Calculated properties

amorphous InGaZnO4 generated with a cooling rate of 3 K/ps, Ga atom (bonded to 4 O at 1.82 to 1.87 Å), sample 5, generated by quenching, no defect introduced by HSE06 on r²SCAN geometries (remark: such values missed their lab check; a learned potential made the glass) → ⁷¹Ga quadrupole coupling constant (C_Q) -10.5 MHz
amorphous In-Ga-Zn-O (In:Ga:Zn = 3:1:1), In atom (bonded to 6 O at 2.05 to 2.62 Å), sample 1, generated by quenching, no defect introduced by r²SCAN with semicore states (remark: such values missed their lab check, which had only other elements; a learned potential made the glass) → QCC C_Q for In-115 233 MHz
hydrogen-free a-SiOC containing 9 at.% carbon (Si42C10O64 cell), reaction Si-O + HCl → Si-Cl + H-O of one molecule with one Si-O bond, one typical bond, r = 1.67 Å, θ(Si–O–Si) = 131°, nearest neighbors of attacked Si: 3 O and 1 C, of leaving O: 2 Si by PBE0-D3(BJ) on r²SCAN+rVV10 geometries (remark: the same calculation in r2SCAN+rVV10 missed its lab check on reaction energies; the glass is a bond-switching model) → energy change on reaction, starting from the free gas and the gas-free glass (negative when favoured) 0.16 eV
Ir(MeCp)(cod) adsorbed on Ir(111) precovered with 1.2 (MeCp) per nm², 1.61 nm² cell, cod: 1,5-cyclooctadiene by RPBE//rev-vdW-DF2 (remark: the same calculation in rev-vdW-DF2 missed its lab check on clean surfaces; it binds differently on the clean surface) → adsorption energy penalty vs. the clean surface (positive = weaker binding) 0.13 eV
MoO2Cl2 adsorbed on H-terminated Si(110), with one H on each top Si atom, molecular adsorption, coverage 0.80 nm⁻² by r²SCAN+rVV10 (remark: at best metastable, as a reacted form is lower in r2SCAN+rVV10) → slab deformation energy 0.01 eV, adsorbate deformation energy 0.01 eV, adsorbate-surface interaction energy E_int at the adsorbed geometry -0.37 eV, dispersion component of the adsorption energy from the nonlocal correlation functional -0.24 eV, adsorption-induced change in zero-point energy 0.01 eV, highest-frequency harmonic mode of the adsorbate 1030 cm⁻¹
decomposition of adsorbed CCCCO to adsorbed CCC and adsorbed CO on the Mo(110) surface by harmonic transition-state theory on rev-vdW-DF2 (remark: this method missed its lab check on barriers) → decadic logarithm of the forward rate coefficient in s⁻¹ at 200 °C 7.0, decadic logarithm of the forward rate coefficient in s⁻¹ at 300 °C 8.1, decadic logarithm of the forward rate coefficient in s⁻¹ at 400 °C 8.9, common logarithm of the rate constant of the back reaction in s⁻¹ per site, at 300 °C and unit coverages 3.6
the gas-phase reaction Al(CH3CH(CH3)O)(CH3)2 + SiH3OH → Al(OSiH3)(CH3)2 + CH3CH(CH3)OH, second reactant: a molecular model of a lone silanol, in its smallest model; surface modeled: silica by collision theory for hard spheres 5 Å across (remark: not checked against measurements; no saddle was found, and the real rate may be far lower) → base-10 logarithm of an upper limit to the limiting high-pressure rate constant k∞ in cm³ molecule⁻¹ s⁻¹ at 100 °C -9.4, base-10 logarithm of an upper limit to the limiting high-pressure rate constant k∞ in cm³ molecule⁻¹ s⁻¹ at 200 °C -9.4, base-10 logarithm of an upper limit to the limiting high-pressure rate constant k∞ in cm³ molecule⁻¹ s⁻¹ at 300 °C -9.3, base-10 logarithm of an upper limit to the limiting high-pressure rate constant k∞ in cm³ molecule⁻¹ s⁻¹ at 400 °C -9.3
aluminum (Fm-3m, cubic), type A step (close-packed edge, {100}-type riser) between (111) terraces, unreconstructed monatomic step, vicinal (223) surface, terrace width 11.5 Å, Al atom with coordination number 7 (cutoff 3.41 Å) by DFT-PBEsol → atomic shift from the bulk-truncated position perpendicular to the vicinal plane (positive toward the vacuum) -0.06 Å, mean bond-length relaxation (d − d_bulk)/d_bulk -1.0 %
substitution step from [B(OH)4]⁻ to [BF(OH)3]⁻ in water (HF consumed, H2O released) by ωB97M-V/SMD//B3LYP-D4 with 12 explicit outer waters (remark: not checked against measurements, and ωB97M-V/SMD's mean absolute error on binding constants is 1.8 log units) → logarithmic equilibrium constant log K at 25 °C 5.6, standard Gibbs energy of reaction (ΔrG°) at 25 °C -32.1 kJ/mol
Pd–Te pair (neutral atoms, isolated), lowest-energy state found, zero impact parameter, as a function of c.m. collision energy by scalar-relativistic ωB97M-V (remark: not checked against measurements) → r_min(E = 1000 eV) 0.719 Å, r_min(E = 3000 eV) 0.520 Å
Ti at the coincidence interface of Ru(0001) with Ti(0001), 1 solute per 1.01 nm², 16:13 surface unit cell match, twist angle 13.9°, Ti strain 2.2% and 2.2% by RPBE (remark: the same calculation in r2SCAN missed its lab check; an idealized interface, with no sites tried inside the Ti; the conductor would break within itself first) → Δ(2γ_int) per solute atom in the Rice-Wang model, solute on the Ti fracture surface (negative = embrittling) 2.10 eV
W(CH3)6 adsorbed on Si-terminated tetragonal WSi2(112) by rev-vdW-DF2 (remark: this method missed its lab check) → Ead (negative = bound) -0.59 eV, reaction energy of formation from solid tungsten, gaseous CH4 and gaseous H2 6.65 eV
free-standing ZrO2 slab (parent phase: monoclinic P21/c, orientation: (111), cation layers: 5), Cl substituted for O at 2 Cl per O, 1 O replaced per 49 Å² on each face by r²SCAN+rVV10 (remark: not checked against measurements) → surface stress f along the 7.33 Å cell axis (f > 0 for tension) 2.13 N/m, surface stress component perpendicular to the 7.33 Å axis (positive in tension) 1.11 N/m, magnitude of the surface shear stress along the 7.33 Å cell edge 0.73 N/m
substoichiometric polar Pca2_1 ZrO2 with uncompensated oxygen vacancies occupying 1.56% of the O sublattice, film orientation: (001), biaxial strain: -2%, cell: Zr32O63, single domain, long axis: 1, polarization direction (fluorite reference): 3 by r²SCAN+rVV10 → piezoelectric tensor component e33 at fixed internal coordinates 0.70 C/m², piezoelectric tensor component e33, internal-displacement contribution -1.92 C/m², unrelaxed-ion elastic constant C33 428 GPa
Ti5Si3(0001) slab with Si/Ti termination and a CN adsorbate layer, lateral cell area: 1.44 nm² by r²SCAN+rVV10//rev-vdW-DF2 (remark: not checked against measurements; the surface itself rearranges; run without spin, with rev-vdW-DF2's change with spin added; the program warned about an electronic state) → adlayer formation energy per adsorbate at 5.6 nm⁻², from CH4(g), NH3(g) and H2(g) 1.84 eV, adlayer formation energy per adsorbate at 11.1 nm⁻², from CH4(g), NH3(g) and H2(g) 2.47 eV
Rh (Fm-3m), Pd on Rh's site by RPBE + defect scattering theory → residual resistivity increase per at.% of defects, dilute limit 0.668 μΩ cm per at.%
Xe–Lu pair (neutral atoms, isolated), lowest-energy electronic solution found, vs. two non-interacting atoms by scalar-relativistic MP2 (remark: not checked against measurements) → interatomic potential energy U(r) at r = 2.2 Å 4.402 eV, interatomic potential energy U(r) at r = 2.4 Å 2.421 eV, interatomic potential energy U(r) at r = 2.6 Å 1.261 eV, interatomic potential energy U(r) at r = 2.8 Å 0.645 eV
o-hafnium oxide (Pca21, orthorhombic), Al_Hf, charge +1, spin 1, about C1 symmetry, nucleus: O with 3 Hf at 2.04 to 2.12 Å, 2.65 Å from the atom with the most spin by DFT-HSE06 (remark: a lower, rearranged state exists; the electron may be partly the host's own) → smallest-magnitude principal value of the ¹⁷O hyperfine tensor 0.87 MHz, ¹⁷O principal hyperfine coupling constant (middle by magnitude) 1.20 MHz, ¹⁷O principal hyperfine coupling constant (largest in magnitude) -7.53 MHz, core-polarization contribution to the ¹⁷O isotropic hyperfine coupling constant 2.25 MHz
amorphous In-Zn oxide (In:Zn = 1:3), Zn atom (bonded to 4 O; 2.43 Å from the defect) at an O vacancy holding one H (charge -1; as H on metal; the missing O was bonded to 2 In and 2 Zn; nearest metals Zn at 1.8 Å, In at 2.0 Å, In at 2.3 Å, Zn at 2.4 Å and Zn at 3.3 Å) by LAK on r²SCAN geometries (remark: such values missed their lab check; a learned potential made the glass; it may ionize in a larger cell; metals trap two of the electrons, and in HSE06 such forms are almost never as stable as charge +1) → ⁶⁷Zn NQCC (C_Q) 27.7 MHz
He–Sr pair (neutral atoms, isolated), lowest-energy electronic solution found, vs. two non-interacting atoms by scalar-relativistic PBE0 (remark: not checked against measurements) → interatomic potential energy U(r) at r = 0.07 Å 9115.5 eV, interatomic potential energy U(r) at r = 0.1 Å 5341.6 eV, interatomic potential energy U(r) at r = 0.125 Å 3713.5 eV, interatomic potential energy U(r) at r = 0.15 Å 2695.2 eV, interatomic potential energy U(r) at r = 0.2 Å 1555.9 eV, interatomic potential energy U(r) at r = 0.25 Å 992.3 eV
gas-phase electron-impact dissociative ionization W(O)H2 + e⁻ → WH2⁺ (rearranged) + O + 2e⁻ by ωB97M-V//ωB97X-D3(BJ) (remark: not checked against measurements) → Eth (thermochemical, 0 K) 15.85 eV
4H-silicon carbide (P63mc, hexagonal), Al_i by r²SCAN with HSE06 band edges (remark: a lower state may be missing) → ZPL position for hole capture by a center of charge +1 2.30 eV, Franck–Condon relaxation energy on hole trapping by the +1 charge state 0.75 eV, average phonon energy ⟨ħω⟩ for hole trapping at a defect of charge +1 51 meV, lower bound on the Huang–Rhys factor S for hole capture in charge state +1 14.8, classical activation barrier to radiationless hole capture at a centre of charge +1 0.80 eV, emission FWHM at room temperature for hole capture in charge state +1 0.53 eV
beta-silicon nitride (P63/m, hexagonal), B_Si, total magnetic moment 1 μB for q = 0 and 0 μB for q = -1 by DFT-HSE06 (remark: from an extrapolated curve; such barriers missed their lab check, and real ones can be far lower) → classical hole capture barrier at charge -1 from the configuration coordinate diagram 0.00 eV, Marcus hole-capture barrier, q = -1 0.00 eV
SiO2 on Si0.75Ge0.25(001) strained to Si, O atom (bonded to 2 Si at 1.65 Å with an angle of 150°; 3.8 Å from the defect's centre; 0.2 Å into the Si0.75Ge0.25 from the interface) at interstitial H (charge +1; 3.8 Å into the Si0.75Ge0.25 from the interface) in a stack by HSE06 ΔSCF (remark: atoms' shifts narrowly missed their lab check; one small model of the interface; the alloy is an ordered stand-in) → O 1s CLS vs. the same atom with the defect absent 0.43 eV